Calculated properties

In the lab, V2O3 (R-3c) shows a density of 4.84 g/cm³. According to SCAN, corundum-type vanadium trioxide in R-3c, No. 167 has a crystallographic density D<sub>x</sub> of 4.98 g cm⁻³. At the r2SCAN+rVV10 level, the (33-1) surface of MgZnBeTe3 in Cc shows a γ<sub>surf</sub> of 0.47 J m⁻². According to r2SCAN, the (10-1) surface of BiNiO(AsO<sub>4</sub>) in P-1, No. 2 has a γ<sub>surf</sub> of 0.69 J m⁻². At the r2SCAN+rVV10 level, Ca5MgCd4O10 in C2/m shows a magnetic moment of 0.00 Bohr magnetons per atom. According to PBEsol, Nb<sub>2</sub>BC in Cmcm, No. 63 has a bulk modulus K of 280 GPa. At the r2SCAN level, TaNbInC in P6<sub>3</sub>/mmc, No. 194 shows a formation energy from the elements of -0.52 eV per atom. According to r2SCAN+rVV10, Li<sub>6</sub>AcSb<sub>3</sub> in R-3m, No. 166 has a bulk modulus K of 39 GPa. According to r2SCAN, Hf<sub>2</sub>AuC in Pmmn, No. 59 has a cell volume per atom of 16.4 Å^3/atom. According to r2SCAN, Re2Si3 in I4/mmm has a modulus of rigidity (G) of 68.2 GPa and an E of 189 GPa. At the r2SCAN level, the (100) surface of Gd<sub>2</sub>MgGeO<sub>6</sub> in P2<sub>1</sub>/c, No. 14 shows a γ<sub>surf</sub> of 1.53 J m⁻². At the r2SCAN+rVV10 level, the (001) surface of Na<sub>2</sub>AgAs in Cmme, No. 67 shows a γ<sub>surf</sub> of 0.29 J m⁻². According to r2SCAN+D4, La<sub>5</sub>Pt<sub>2</sub>Bi<sub>3</sub>Sb<sub>2</sub> in P-3m1, No. 164 has a bulk modulus K of 72 GPa. According to r2SCAN+rVV10, a neutral missing Te atom (VTe) in Tm<sub>2</sub>InTe in Cmcm, No. 63 (at the Te-rich extreme) has a ΔE<sub>f</sub> of 4.30 eV. At the PBEsol level, Zr<sub>3</sub>GeO<sub>8</sub> in I-42m, No. 121 shows a crystallographic density D<sub>x</sub> of 6.04 g cm⁻³. At the r2SCAN level, Zr2CCl2 in P-3m1 shows a formation energy from the elements of -1.74 eV per atom. At the r2SCAN level, TlHfF7 in P21 shows a magnetic moment of 0.00 Bohr magnetons per atom. According to r2SCAN, Ru4ZnSi3 in P4/mmm has a ΔE_CO* (r2SCAN) of -2.14 eV. At the a search for surface states (r2SCAN) level, ordered BeSe<sub>0.5</sub>S<sub>0.5</sub> in Pmn2<sub>1</sub>, No. 31 (remark: may differ on a face or cut of like energy) shows a calculated total in-gap energy width of surface states of 0.21 eV, a calculated extension of filled surface states into the gap from the valence band edge of 0.00 eV and a calculated intrusion of empty surface bands into the bulk gap of 0.21 eV. According to r2SCAN+rVV10, LaInS2 in P63/mmc has a magnetic moment of 0.00 Bohr magnetons per atom. According to r2SCAN, Na<sub>2</sub>ReO<sub>4</sub> in I4/mmm, No. 139 has a bulk modulus K of 108 GPa. According to r2SCAN+U, Al2Mo2O8(AsO4) in C2/c has a crystallographic density D<sub>x</sub> of 3.23 g cm⁻³ and an energy above the lowest-energy combination of other phases of 92 meV/atom. At the r2SCAN level, Hf<sub>2</sub>ZnGeSb<sub>2</sub> in P-4m2, No. 115 shows a cell volume per atom of 21.0 Å^3/atom. According to r2SCAN, Rh<sub>2</sub>Hf<sub>3</sub>O<sub>9</sub> in C2/c, No. 15 has a magnetic moment of 0.00 Bohr magnetons per atom. At the r2SCAN level, sodium ditungstate (Na<sub>2</sub>W<sub>2</sub>O<sub>7</sub>) in Cmc2<sub>1</sub>, No. 36 shows a crystallographic density D<sub>x</sub> of 6.32 g cm⁻³ and a cohesive energy of the solid of 5.78 eV per atom.